With r2SCAN meta-GGA, we obtain for the hexagonal PbTaS2 (0001) surface in #194 a surface energy of 0.41 J/m^2.

With our DFT code (r²SCAN), we obtain for Ge, doped with 10^20.47 cm⁻³ Al, grown at 900 °C (remark: an upper limit) a log₁₀ of the charge carried by compensating defects in e per cm³ of 12.

With r2SCAN meta-GGA, we obtain for Li2Ca3S4 in R-3m a theoretical density of 2.36 g/cc, an energy relative to competing phases of 2 meV/atom and a cohesive energy Ec of 4.50 eV atom⁻¹.

With HSE06 hybrid DFT, we obtain for monoclinic ThTi2O6 in #12 a calculated minimum direct energy gap of 4.95 eV.

With r2SCAN meta-GGA, we obtain for monoclinic W3ReSiAs5 in #8 a theoretical density of 11.19 g/cc, a cohesive energy Ec of 5.17 eV atom⁻¹ and a total density of states (TDOS) at EF of 0.283 per eV per atom.

Calculations on monoclinic BaSiAs2 in #12 with HSE06 hybrid DFT yield a calculated band gap Eg of 1.45 eV.

With r2SCAN meta-GGA, we obtain for monoclinic Li3AlTe3 in #6 a theoretical density of 3.81 g/cc, an energy relative to competing phases of 42 meV/atom and a cohesive energy Ec of 3.12 eV atom⁻¹.

With GGA-PBEsol, we obtain for ⅔ CH3 + ⅓ CN on Si(111) at +1% strain an E_grafting of 0.112 eV per site.

With VASP (PBE+U), we obtain for the carbon–silicon defect pair in the Al12Ga24N36 lattice a defect level above the VBM of 0.5569 eV, a hole capture barrier of 0.0113 eV and a log10(h⁺ capture coeff.) of -6.61 cm³/s.

With r²SCAN+rVV10, we obtain for the tetragonal CaRuP (001) surface in #129 a surface energy of 0.56 J/m^2.

With our DFT code (LDA), we obtain for NbN on nitride planes Al·Al·Al·Al·Ga·Al·Al·Al·Ga·Al·Al on GaN at +0% strain, In in channel plane 5 (remark: planes in order from the GaN) a sheet density of 22.4 10¹²/cm², a mean barrier height ⟨ΦB⟩ of 1.53 eV, a minimum nitride-plane buckling Δz_min of 0.55 Å, an electron gas depth of 9.42 Å and a subband spacing of 0.845 eV.

With band alignment in G0W0 (on r²SCAN's bands), we obtain for the orthorhombic ZnTiN2 (010) surface in #26 an IP (G0W0) of 6.64 eV and a G0W0 electron affinity of the most stable surface of 3.17 eV.